tetragonal Hf2SiPTe2 (P-4m2) by HSE06+D3(BJ) → E_f -1.01 eV per atom
tetragonal Ga3Al2N2P3 (I-4m2) by LDA (remark: doubtful: it includes the strain energy of another functional's geometry) → E_f -0.55 eV per atom
tetragonal PdRh2Ga3 intermetallic (P4/mmm) by LDA → E_f -0.68 eV per atom
tetragonal SnAlSe (tin aluminum selenide) (P4/nmm) by MACE-MPA-0 (machine-learned potential) → E_f -0.07 eV per atom
monoclinic Au4CuIn intermetallic (C2/m) by PET-OMat-S (machine-learned potential) → E_f -0.08 eV per atom
tetragonal ScAgGa2 intermetallic (P4/mmm) by r²SCAN → E_f -0.41 eV per atom
orthorhombic Sc2Mn2NiRh3 intermetallic (Fmmm) by PBEsol → E_f -0.48 eV per atom
SrNiLiGa (R3m) by HSE06 → E_f -0.26 eV per atom